Simulation summary

According to r²SCAN, Hf2SnGeO8 (space group Pmmn) has a formation energy of -2.82 eV/atom. According to PBEsol, Al₄NiTi (space group P-1, #2) has a formation energy of -0.34 eV/atom. At the PBEsol level, Co₈InSiAl₆ (space group Fmmm, #69) shows a formation energy of -0.49 eV/atom. At the MACE-MPA-0 (machine-learned potential) level, Ga₂AgMn (space group P4/mmm, #123) shows a formation energy of -0.05 eV/atom. According to RPA@r2SCAN, MnCoF₆ (space group R-3, #148) has a formation energy of -2.29 eV/atom. According to SevenNet-l3i5 (machine-learned potential), Ru₂CuNi₂Co₂ (space group Pm, #6) has a formation energy of 0.13 eV/atom. According to PBEsol, PdTiSi (space group P4/nmm, #129) has a formation energy of -0.54 eV/atom. According to PBEsol, Sr2Al2O5 (space group Immm) has a formation energy of -2.74 eV/atom. According to optB86b-vdW, InTeO3H (space group P-1) (remark: doubtful: it includes the strain energy of another functional's geometry) has a formation energy of -0.96 eV/atom. According to rMS-RPBEl, Sr4Al5Sn (space group Amm2) (remark: doubtful: it includes the strain energy of another functional's geometry) has a formation energy of -0.28 eV/atom. At the PBE level, Sn₂AgNi₂ (space group I4₁/amd, #141) shows a formation energy of 0.20 eV/atom. According to HSE06, BiTiSrNaO₆ (space group F-43m, #216) has a formation energy of -2.14 eV/atom. At the PBEsol level, La₂MgC₂ (space group I4/mmm, #139) shows a formation energy of 0.15 eV/atom. According to rVV10, C12H16NiO2S8 (space group P-1) has a formation energy of -0.16 eV/atom. At the HSE06 level, GeO₂ (germania) (space group C2/m, #12) shows a formation energy of -1.65 eV/atom. Experimentally, GeO2 (hexagonal, α-quartz type, P3121) has a formation enthalpy of -132.3 kcal/mol, or -1.912 eV/atom (298 K). At the rev-vdW-DF2 level, GaBiAs₂ (space group R3m, #160) shows a formation energy of 0.05 eV/atom.